DFT results

r²SCAN+rVV10//rev-vdW-DF2 predicts that the reaction ScI2* → ScI* + I* on Al/Sc-terminated Al3Sc(111) (remark: this method puts whole depositions too far uphill) has a reaction energy with each species adsorbed separately of 0.83 eV. hybrid DFT (HSE06) gives oxygen vacancy near the a-HfO₂/a-InGa₃Zn₂O₈ interface (0.7 Å into the amorphous InGa3Zn2O8 from interface 1, at a site bonded to 1 Ga + 1 Hf + 1 Zn) (remark: one site in one model; a metastable level; the glass itself may hold the carrier; includes a wider rearrangement of the stack; not converged with the cell's size; this method missed its lab check) a (+1/0) charge transition level above the VBM of amorphous InGa₃Zn₂O₈ of 2.33 eV, an Ec − E(+1/0), amorphous InGa₃Zn₂O₈ of 0.53 eV, a (+1/0) charge transition level above the VBM of amorphous HfO₂ of 1.79 eV and an Ec − E(+1/0), amorphous HfO₂ of 3.76 eV. r²SCAN+rVV10 predicts that TiCl4 adsorbed on fluorinated MgO(111), with 13.1 bridging F per nm² (coverage 1.09 per nm², intact) (remark: not checked against measurements) has an adsorption energy E_ads (negative = exothermic) of -0.35 eV. HSE06 on r²SCAN geometries predicts that an In atom (with a share of the trapped electrons; neighbours O at 2.07, 2.19, 2.33 and 2.43 Å; nearest metal In at 2.92 Å; 2.65 Å from the defect) at interstitial H (charge -1; as a hydroxyl; nearest metals Zn at 2.4 Å, Ga at 2.6 Å, In at 2.6 Å, In at 2.9 Å and Zn at 3.2 Å) in amorphous InGaZnO₄ (remark: such values missed their lab check, which had only other elements; a learned potential made the glass; it may ionize in a larger cell; metals trap two of the electrons, and in HSE06 such forms are almost never as stable as charge +1; includes a lasting rearrangement of the glass) has a ¹¹⁵In nuclear quadrupole coupling constant (C_Q) of -376 MHz and an asymmetry parameter of the nuclear quadrupole interaction of 0.26. DFT (r2SCAN) gives Hf replacing Mo at the peak of the γ-surface path for a 1/2[11̄1] displacement on (110) in molybdenum (Im3̄m) (remark: not checked against measurements) a segregation energy at the site closest to the fault plane (negative = bound) of -0.192 eV and a change in fault energy per 1% of sites, estimated for a dilute random solid solution of -1.8 mJ/m². ωB97M-V//ωB97X-D3(BJ) predicts that the gas-phase reaction MoOCl4 + SiH3OH → Mo(OSiH3)(OH)Cl4 (second reactant: a molecular model of a lone silanol, in its smallest model; surface modeled: silica) (remark: not checked against measurements) has a ΔH of reaction at 298 K of 37.0 kJ mol⁻¹, a Gibbs free energy of the products relative to the reactants at 100 °C and 1 bar of 98.2 kJ mol⁻¹, a Gibbs free energy of the products relative to the reactants at 200 °C and 1 bar of 115.1 kJ mol⁻¹, a Gibbs free energy of the products relative to the reactants at 300 °C and 1 bar of 131.8 kJ mol⁻¹ and a Gibbs free energy of the products relative to the reactants at 400 °C and 1 bar of 148.4 kJ mol⁻¹. r²SCAN+rVV10 gives a surface Al atom (bonded to 3 O, and to O of the adsorbate; 0.3 Å above the adsorbate-free surface's top heavy atom) beside reacted hexafluoroacetylacetone (enol) (split into C5HF6O2 (on Al) and H (on O)) on bare α-Al2O3(0001) (coverage 0.73 per nm²) (remark: other products may be lower) an Al-O bond length (min) of 1.72 Å, a longest Al–O bond of 1.73 Å and an Al–O bond length to the adsorbate of 1.95 Å. LAK on r²SCAN geometries gives an In atom (bonded to 5 O; 3.85 Å from the defect) at interstitial H (charge -1; as H on metal; nearest metals In at 1.8 Å, In at 2.1 Å, Zn at 2.6 Å, Ga at 3.1 Å and In at 3.2 Å) in amorphous multicomponent oxide with In, Ga and Zn cations in a mole ratio of 3:1:2 (remark: such values missed their lab check, which had only other elements; a learned potential made the glass; usually not the lowest form at this charge) a ¹¹⁵In nuclear quadrupole coupling constant (C_Q) of -336 MHz.